rSCAN run on PtCo2Cu3 (space group P-6m2) finished: density of electronic states g(E) within roughly 0.2 eV on either side of the Fermi level = 0.448 states/eV per atom, spin polarisation near the Fermi level = -33.30 %, largest atomic spin magnetic moment = 1.947 Bohr magnetons